Computed values

| formula | symmetry | system | functional | remark | result |
|---|---|---|---|---|---|
| Sc3Hf2N4 | C2/m | As substituting for N (next to 3 Hf and 3 Sc), 1 in 12 | optPBE-vdW | - | average DOS within approximately ±0.4 eV of the Fermi level 0.346 states/eV per atom |
| Zn3CuSc3Si2 | P31m | In substituting for Si, 1 in every 6 substituted | HSE06 | - | average DOS within approximately ±0.4 eV of the Fermi level 0.248 states/eV per atom |
| palladium silicide | P31m | Rh substituting for Pd (4-fold site), 1 in every 18 substituted | PBEsol | - | average DOS within approximately ±0.4 eV of the Fermi level 0.268 states/eV per atom |
| SrPdSb | P63/mmc | neutral B interstitial, 24-atom cell | HSE06 | doubtful | average DOS within approximately ±0.4 eV of the Fermi level 0.225 states/eV per atom |
| NiAs-type titanium monoselenide | - | Zr substituting for Ti, 1 in every 18 substituted | HSE06 | - | average DOS within approximately ±0.4 eV of the Fermi level 0.406 states/eV per atom |
| Rh4TiCa2As3 | P-4m2 | neutral native Rh interstitial, periodic cell with 30 atoms | r2SCAN+SOC | - | average DOS within approximately ±0.4 eV of the Fermi level 0.532 states/eV per atom |
| Nb5Ta2 | C2/m | - | r2SCAN | - | average DOS within approximately ±0.4 eV of the Fermi level 1.303 states/eV per atom |
| Ta2Sr3O7 | I4/mmm | - | optPBE-vdW | - | average DOS within approximately ±0.4 eV of the Fermi level 0.222 states/eV per atom |
| Pt5PdFe2 | I4/mmm | - | r2SCAN | not the ground state | average DOS within approximately ±0.4 eV of the Fermi level 0.765 states/eV per atom; spin polarization near EF -33.66 %; maximum site-projected spin moment 3.570 μ_B; orbital moment m_orb of the most strongly magnetic element 0.066 μ_B; enthalpy of mixing ΔH_mix from the Pm-3m end members FePd3 and FePt3 -9.192 meV per atom |
| Sc5Si3 | P63/mcm | - | HSE06 | - | average DOS within approximately ±0.4 eV of the Fermi level 0.434 states/eV per atom |
| Al4Ga3AgSr2 | P-4m2 | Cd substituting for Ag, 1 in every 4 substituted | TM | - | average DOS within approximately ±0.4 eV of the Fermi level 0.264 states/eV per atom |
| LaYBi2 | R-3m | Si substituting for Bi, 1 in 14 | HSE06 | - | average DOS within approximately ±0.4 eV of the Fermi level 0.180 states/eV per atom |
| GaCu2AuMg4 | C2/m | - | PBEsol | - | average DOS within approximately ±0.4 eV of the Fermi level 0.295 states/eV per atom |
| 211 MAX phase AlNb2C | - | Fe substituting for Nb, 1 in every 16 substituted | r2SCAN | - | average DOS within approximately ±0.4 eV of the Fermi level 0.362 states/eV per atom; spin polarization near EF -3.43 %; total spin moment ms of the cell 3.311 μ_B; maximum site-projected spin moment 2.913 μ_B |
| Sn5InAg3Au3Pd3 | R3 | - | HSE06 | - | average DOS within approximately ±0.4 eV of the Fermi level 0.230 states/eV per atom |
| Sn3TiSAsSe6 | Cm | dopants on nearby sites | r2SCAN+D3(BJ) | - | average DOS within approximately ±0.4 eV of the Fermi level 0.284 states/eV per atom |